First-principles data

Crystal  Space group  Case  Functional  Electron affinity [eV]
Tl5InS4  C2/m  two-dimensional crystal, 2-layer slab  rev-vdW-DF2  4.07
ScGeSe(100)  P4/nmm  film thickness 7.3 Å  DFT (PBEsol)  4.90
SrSnS3(11-20)  R-3  film thickness 13.6 Å  hybrid DFT (HSE06)  4.18
ZnBi2F8(010)  C2/m  film thickness 7.3 Å  DFT (PBEsol)  3.35
Pb4CdS5  I4  (110) surface, 6.5 Å film  DFT (PBEsol)  2.97
NiO2  -  F substituting for O in a sheet, 1 in 24  AM05  6.81
ZrSnO4(010)  C2/c  film thickness 10.6 Å  DFT (r2SCAN)  4.32
Ba2AuP(11-20)  R3m  film thickness 11.4 Å  hybrid DFT (HSE06)  1.91
In2SeS(110)  Pmn21  film thickness 7.6 Å  revTPSS  4.65
Bi2O3  Pbcn  (010) surface, 7.8 Å film  HISS  1.79
YWN3(001)  C2/c  film thickness 11.6 Å  DFT (PBEsol)  4.02
KSnFBr2  P21/m  sheet, 1 layer  SCAN  2.68